| formula | system | theory | remark | result |
|---|---|---|---|---|
| bare Cu(111) | inhibitor layer of isopropanol (bound by iPrOH → C3H7O* + ½ H2), 1.48 nm² cell, 0.7 molecules per nm² | r2SCAN+rVV10 | - | average O-Cu bond length to the surface 1.99 Å; average Bader charge on each molecule's largest adsorbed fragment -0.58 e; change in surface dipole moment per simulation cell from the uninhibited surface (positive when its positive end faces outward) 0.38 e Å |
| bare W(110) surface | reaction Mo(cht)(CO)3 → Mo(cht)(CO)2* + CO* (Mo(cht)(CO)3 = tricarbonyl(cycloheptatriene)molybdenum) at a full inhibitor layer of butanal (bound by butanal → C4H7O* + ½ H2; 4.0 per nm²), less one molecule per cell,, simulation cell cross-section 1.48 nm² | rev-vdW-DF2//r2SCAN+rVV10 | not checked against measurements; a spectator ligand has slipped on or left its metal; the inhibitors move aside, over an unknown barrier | reaction energy from the separated reactants to the adsorbed products -2.51 eV |